DFT results

PBEsol with a finer k-mesh on r²SCAN+rVV10 geometries predicts that a shorted metal-ferroelectric-metal structure of Pca2_1 Hf0.5Zr0.5O2(001) with Ti-terminated TiN(111) as top and bottom electrodes (8 cation planes thick, ordered alloy, rock-salt TiN strained to fit the film, abrupt single-domain model, polarization counted from cubic fluorite, with 1/2 O added and 1/2 H added for each outermost cation at its top interface, polarized toward the top interface) (remark: not checked against measurements; the reference film became distorted at an interface; includes any change in the interface's reconstruction) has an energy change from the stoichiometric interface (relative to O2 and H2 at 0 K, uncorrected) of -5.84 eV per OH added.